First-principles data

We ran r²SCAN+D3(BJ) on TaW<sub>3</sub>S<sub>2</sub>Se<sub>6</sub> [#156] and found that its electronic density of states near the Fermi level (within about 0.4 eV) is 0.190 states/eV per atom.

When Pd<sub>3</sub>PtSi<sub>8</sub> [#12] is calculated with HISS (remark: doubtful: the k-mesh, or the interpolation on it, may be too coarse), the electronic density of states near the Fermi level (within about 0.4 eV) is 0.248 states/eV per atom.

We ran r2SCAN on neutral boron in an interstitial position (B<sub>i</sub>) in Au<sub>5</sub>Cu<sub>3</sub>Sn<sub>8</sub> [#164] (48-atom cell) and found that its electronic density of states near the Fermi level (within about 0.4 eV) is 0.348 states/eV per atom.

When Mn<sub>3</sub>TeO<sub>8</sub> [#12] is calculated with optB86b-vdW (remark: not the ground state), the electronic density of states near the Fermi level (within about 0.4 eV) is 0.325 states/eV per atom and the electron spin polarization in an energy window around E<sub>F</sub> is 29.61 %.

When nickel replacing cobalt (NiCo) (next to 12 Co) in IrCo<sub>7</sub> [#225] (1 in 28) is calculated with HSE06, the electronic density of states near the Fermi level (within about 0.4 eV) is 0.272 states/eV per atom, the electron spin polarization in an energy window around E<sub>F</sub> is -44.95 %, the net spin magnetic moment per cell is 59.26 μ_B and the maximum atom-resolved spin moment is 2.122 μ_B.

We ran HSE06 on a neutral Ti-on-V antisite in ZrTi2VN4 [F222] (32-atom cell) and found that its electronic density of states near the Fermi level (within about 0.4 eV) is 0.245 states/eV per atom, its electron spin polarization in an energy window around E<sub>F</sub> is -6.72 %, its net spin magnetic moment per cell is 1.271 μ_B and its maximum atom-resolved spin moment is 1.950 μ_B.

We ran PBEsol on La<sub>2</sub>NiPtPd<sub>4</sub>B [#107] and found that its electronic density of states near the Fermi level (within about 0.4 eV) is 0.380 states/eV per atom and its mixing enthalpy with respect to I4/mmm La<sub>2</sub>Pt<sub>2</sub>Pd<sub>4</sub>B and I4/mmm La<sub>2</sub>Ni<sub>2</sub>Pd<sub>4</sub>B is 3.310 meV per atom.

We ran v2-sregTM on a neutral missing selenium atom (VSe) (next to 2 Cd and 4 Sn) in Cd<sub>3</sub>SnSe<sub>4</sub> [#123] (32-atom cell) and found that its electronic density of states near the Fermi level (within about 0.4 eV) is 0.150 states/eV per atom.

We ran r2SCAN on platinum replacing silver (PtAg) in LaYAg<sub>2</sub> [#225] (1 in 16) and found that its electronic density of states near the Fermi level (within about 0.4 eV) is 0.804 states/eV per atom.

When lead replacing tin (PbSn) (7-fold site) in Pt<sub>3</sub>Sn<sub>4</sub> [#166] (25% Pb) is calculated with SCAN, the electronic density of states near the Fermi level (within about 0.4 eV) is 0.322 states/eV per atom.

When a neutral missing barium atom (VBa) in Ba<sub>2</sub>Pt<sub>3</sub>PdGe<sub>4</sub> [#115] (30-atom cell) is calculated with rMS-RPBEl, the electronic density of states near the Fermi level (within about 0.4 eV) is 0.529 states/eV per atom.

When nickel replacing iridium (NiIr) (next to 4 Ir and 8 Nb) in Nb<sub>3</sub>Ir<sub>4</sub>Zn [#123] (1 in 16) is calculated with r²SCAN+rVV10, the electronic density of states near the Fermi level (within about 0.4 eV) is 0.731 states/eV per atom.

We ran LDA on tellurium replacing sulfur (TeS) (6-fold site) in Nb<sub>3</sub>S<sub>4</sub> [#176] (1 in 16) and found that its electronic density of states near the Fermi level (within about 0.4 eV) is 0.464 states/eV per atom.

We ran HSE06 on indium replacing tungsten (InW) in tungsten dioxide [#225] (1 in 8) and found that its electronic density of states near the Fermi level (within about 0.4 eV) is 0.694 states/eV per atom.

When TiCo<sub>2</sub>Al<sub>5</sub> [#10] is calculated with HSE06, the electronic density of states near the Fermi level (within about 0.4 eV) is 0.370 states/eV per atom.

When V<sub>11</sub>Mo [#71] is calculated with HSE06, the electronic density of states near the Fermi level (within about 0.4 eV) is 1.184 states/eV per atom.